When hawleyite (CdS) is calculated with PBE+D3, the calculated VBM–CBM gap is 1.28 eV. Experimentally, CdS (F-43m) has a band gap of 2.42 eV (sphalerite, 298 K).
We ran DFT (PBE) on MoW₂O₉ [Cmmm] (uniaxial [001] strain of +1.5%) and found that its V/N is 15.5 A^3/atom.
When InB₂N₂P [P3m1] is calculated with DFT (PBEsol), the enthalpy of formation is 0.00 eV per atom.
When Sr₂HfSnO₆ [P4/mmm] is calculated with HSE06@PBE, the calculated minimum direct band gap is 4.846 eV.
We ran r2SCAN+rVV10 on inverse Heusler Mn₂CoAl (fixed Mn₂CoSi cell) and found that its largest local spin magnetic moment μ_spin is 3.430 Bohr magnetons.
When TiSiC2 [P3m1] is calculated with PET-MAD-S 1.6 (machine-learned potential), the V/N is 11.6 A^3/atom.
When CdB₂HfO₆ [R3̄] is calculated with DFT (PBE), the conduction-band effective mass is 0.57 m_e.
We ran DFT (PBEsol) on wurtzite AlSb (-0.75% (0001) biaxial strain) and found that its lowest Γ-point phonon frequency excluding acoustic modes (imaginary reported as negative) is 43.49 cm^-1.
We ran AM05 on CrB₄ [Immm] and found that its D(E) averaged from about 0.2 eV below to about 0.2 eV above E_F is 0.099 states/eV per atom.
When rhombohedral Sb (pressure: 4.5 GPa) is calculated with PBE+D3(BJ), the calculated VBM–CBM gap is 0.00 eV. When Sb (amorphous) at ambient pressure is measured, the band gap is 0.1 eV.
When rhombohedral BaTiO₃ [R3m] (pressure: 10 GPa) is calculated with GW (G0W0 from LDA), the calculated VBM–CBM gap is 3.61 eV. Experimentally, BaTiO3 (tetragonal, P4mm) at ambient pressure has a band gap of 3.2 eV.
We ran PBE0 on Cu2FeSnS4 [Fmm2] (+1.5% uniaxial strain along [100], other dimensions held) and found that its largest local spin magnetic moment μ_spin is 3.428 Bohr magnetons.